Calculated properties

free pair of neutral manganese and iron atoms, lowest electronic state found, classical scattering by the repulsive part of the potential, by centre-of-mass energy by scalar-relativistic PBE0 (remark: not checked against measurements) → momentum-transfer cross section at 100 eV 2.85 Å², momentum-transfer cross section at 300 eV 1.81 Å², momentum-transfer cross section at 1000 eV 1.00 Å², momentum-transfer cross section at 3000 eV 0.530 Å²
an isolated pair of neutral Sr and Au atoms, lowest electronic state found, classical scattering by the repulsive part of the potential, by centre-of-mass energy by scalar-relativistic ωB97M-V (remark: not checked against measurements) → momentum-transfer cross section at 100 eV 5.20 Å², momentum-transfer cross section at 300 eV 3.39 Å², momentum-transfer cross section at 1000 eV 1.96 Å², momentum-transfer cross section at 3000 eV 1.08 Å²
free pair of neutral selenium and bismuth atoms, lowest electronic state found, classical scattering by the repulsive part of the potential, by centre-of-mass energy by scalar-relativistic ωB97M-V (remark: not checked against measurements) → momentum-transfer cross section at 100 eV 5.31 Å², momentum-transfer cross section at 300 eV 3.41 Å², momentum-transfer cross section at 1000 eV 1.94 Å², momentum-transfer cross section at 3000 eV 1.06 Å²
free pair of neutral aluminum and argon atoms, lowest electronic state found, classical scattering by the repulsive part of the potential, by centre-of-mass energy by scalar-relativistic PBE0 (remark: not checked against measurements) → momentum-transfer cross section at 100 eV 3.28 Å², momentum-transfer cross section at 300 eV 1.67 Å², momentum-transfer cross section at 1000 eV 0.736 Å², momentum-transfer cross section at 3000 eV 0.305 Å²
an isolated pair of neutral C and Zn atoms, lowest electronic state found, classical scattering by the repulsive part of the potential, by centre-of-mass energy by scalar-relativistic ωB97M-V (remark: not checked against measurements) → momentum-transfer cross section at 100 eV 2.03 Å², momentum-transfer cross section at 300 eV 1.12 Å², momentum-transfer cross section at 1000 eV 0.534 Å², momentum-transfer cross section at 3000 eV 0.220 Å²
free pair of neutral vanadium and palladium atoms, lowest electronic state found, classical scattering by the repulsive part of the potential, by centre-of-mass energy by scalar-relativistic MP2 (remark: not checked against measurements; less sure, as one determinant describes the pair poorly; far from CCSD(T), as second order isn't enough) → momentum-transfer cross section at 100 eV 3.77 Å², momentum-transfer cross section at 300 eV 2.42 Å², momentum-transfer cross section at 1000 eV 1.37 Å², momentum-transfer cross section at 3000 eV 0.714 Å²
an isolated pair of neutral Cr and Rb atoms, lowest electronic state found, classical scattering by the repulsive part of the potential, by centre-of-mass energy by scalar-relativistic r2SCAN (remark: not checked against measurements) → momentum-transfer cross section at 100 eV 4.03 Å², momentum-transfer cross section at 300 eV 2.45 Å², momentum-transfer cross section at 1000 eV 1.30 Å², momentum-transfer cross section at 3000 eV 0.639 Å²
free pair of neutral manganese and tungsten atoms, lowest electronic state found, classical scattering by the repulsive part of the potential, by centre-of-mass energy by scalar-relativistic r2SCAN (remark: not checked against measurements) → momentum-transfer cross section at 100 eV 3.81 Å², momentum-transfer cross section at 300 eV 2.56 Å², momentum-transfer cross section at 1000 eV 1.52 Å², momentum-transfer cross section at 3000 eV 0.840 Å²
an isolated pair of neutral Se and Hg atoms, lowest electronic state found, classical scattering by the repulsive part of the potential, by centre-of-mass energy by scalar-relativistic r2SCAN (remark: not checked against measurements) → momentum-transfer cross section at 100 eV 4.94 Å², momentum-transfer cross section at 300 eV 3.24 Å², momentum-transfer cross section at 1000 eV 1.86 Å², momentum-transfer cross section at 3000 eV 1.02 Å²
an isolated pair of neutral Se and Xe atoms, lowest electronic state found, classical scattering by the repulsive part of the potential, by centre-of-mass energy by scalar-relativistic LDA (remark: not checked against measurements) → momentum-transfer cross section at 100 eV 5.29 Å², momentum-transfer cross section at 300 eV 3.26 Å², momentum-transfer cross section at 1000 eV 1.78 Å², momentum-transfer cross section at 3000 eV 0.929 Å²
free pair of neutral chlorine and osmium atoms, lowest electronic state found, classical scattering by the repulsive part of the potential, by centre-of-mass energy by scalar-relativistic CCSD(T) (remark: not checked against measurements) → momentum-transfer cross section at 100 eV 4.05 Å², momentum-transfer cross section at 300 eV 2.58 Å²
an isolated pair of neutral Mg and Ar atoms, lowest electronic state found, classical scattering by the repulsive part of the potential, by centre-of-mass energy by scalar-relativistic LDA (remark: not checked against measurements) → momentum-transfer cross section at 100 eV 3.07 Å², momentum-transfer cross section at 300 eV 1.55 Å², momentum-transfer cross section at 1000 eV 0.702 Å², momentum-transfer cross section at 3000 eV 0.285 Å²